Task: estimate the r2SCAN meta-GGA result for La5Ag4Sn (P4/mmm).
Answer: density 7.295 g/cm³, mean distance to the nearest neighbour 3.310 Å, lattice constant a 3.818 Å, lattice constant c 19.43 Å and mean distance from the Sn site to its 8 nearest neighbours 3.389 Å